## Al at the Σ9 (221)[1-10] symmetric tilt grain boundary in fcc Rh, segregant areal density 1.15 nm^-2
RPBE results
remark: the same calculation in r2SCAN missed its lab check
segregation energy at the most favorable segregation site, referenced to the lowest-energy bulk Rh site (negative means segregation is favorable): -0.08 eV